Computed values

Q: What does PBEsol+SOC give for CoPt5 (Cmmm)?
A: The net magnetization is 0.52 μ_B/atom.

Q: What does DFT-PBEsol give for La3Pd4Ag4 (Immm)?
A: The frequency of the lowest Γ-point optical mode (negative values denote imaginary frequencies) is 39.10 cm^-1.